Computed values

## LaY7O12 (I212121), neutral O vacancy, site 8d at 0.15 0.37 0.1, O-rich
r2SCAN meta-GGA results
formation enthalpy: 6.93 eV

## Ba2Al2S5 (C2/c), (110) surface, ending in BaAl over 2 S
r2SCAN+rVV10 results
outward displacement of the outermost Ba atoms relative to the slab centre: -0.22 Å
outward displacement of the outermost Al atoms relative to the slab centre: -0.47 Å

## hexagonal Rb3Sb (P63/mmc), Sr on Rb's site, site 2b at 0 0 0.25, in the growth that favours it most
r2SCAN+rVV10 with HSE06 band edges results
formation energy in the +1 charge state with the Fermi level at the valence band maximum: -0.37 eV
formation energy in the 0 charge state with the Fermi level at the valence band maximum: 0.26 eV

## cubic Ta3Al2C (P4132, no. 213), single palladium impurity atom
r2SCAN meta-GGA results
remark: it replaces Al; with a chemical potential of -0.42 eV for the replaced atom
solution energy referenced to the solute's elemental chemical potential: -1.22 eV